Computed values

TiN(111) + 1 ML O (next-layer N sites) + 1/3 ML H (on O), reaction C6H11O* + H* → C6H12O at a full inhibitor layer of 3-hexyne (bound by hexyne + H* → C6H11*; 3.1 per nm²), 1.62 nm² of surface per supercell by optB88-vdW//r²SCAN+rVV10 (remark: r2SCAN+rVV10 missed its lab check on layers' densities and losses) → activation barrier 1.74 eV, reaction energy (to the adsorbed products) 1.54 eV, reaction energy (to the separated products) 2.64 eV, desorption energy of the gaseous product 1.09 eV
OH-covered m-HfO2(-111) (terminal hydroxyls: 2.3 nm⁻², bridging hydroxyls: 2.3 nm⁻²), reaction O-[C3H9Si]* + MoO2Cl2 → O-MoOCl2(O[C3H9Si])* at a full inhibitor layer of (dimethylamino)trimethylsilane (bound by SiMe3(NMe2) + H* → SiC3H9* + C2H7N; 3.1 per nm²), less one molecule per cell,, 1.31 nm² surface unit cell, gas-phase pressure of 10 Pa by transition-state theory on rev-vdW-DF2//r²SCAN+rVV10 (remark: not checked against measurements; a higher saddle may lie on the way; the product can fall back, so it assumes a further step that takes 1 s; the reference layer relaxed to a lower form; with estimated vibrations) → log10 of the net rate per site in s⁻¹, ignoring competing reactions (250 °C) 1.4, log10 of the net rate per site in s⁻¹, ignoring competing reactions (400 °C) -1.3, log10 of the net rate per site in s⁻¹, ignoring competing reactions (550 °C) -3.4
methylated a-SiO2 slab modeling SiOCH, bearing 2.8 Si-CH3 groups and 1.4 OH groups per nm², bis(1-dimethylamino-2-propoxo)copper adsorbed, 1.45 nm² surface unit cell, gas-phase pressure of 10 Pa by transition-state theory on HSE06-D3(BJ)//r²SCAN+rVV10 (remark: not checked against measurements; one patch of a glass that a learned potential made; the slab may have a lower form) → log10 of the equilibrium fractional coverage by the intact molecule, ignoring reactions (250 °C) -1.1
(110) face of tungsten with a half monolayer of atomic oxygen adsorbed in threefold hollow positions (2×1 periodicity), reaction Ru(EtCp)2 → C14H17Ru* + H* (by C-H scission, on the surface's metal atoms; Ru(EtCp)2 = bis(ethylcyclopentadienyl)ruthenium), 1.13 nm² of surface per supercell by rev-vdW-DF2//r²SCAN+rVV10 (remark: r2SCAN+rVV10 missed its lab check on barriers) → activation barrier (from the adsorbed state) 0.59 eV, transition-state energy (relative to the separated reactants) -0.26 eV
bare Ru(0001), triisobutylaluminium adsorbed on a full inhibitor layer of butanethiol (bound by BuSH → C4H9S* + ½ H2; 5.7 per nm²), 1.57 nm² cell, gas at 10 Pa by transition-state theory on rev-vdW-DF2//r²SCAN+rVV10 (remark: not checked against measurements; with estimated vibrations) → log10 of the equilibrium fractional coverage by the intact molecule, ignoring reactions (250 °C) -10.4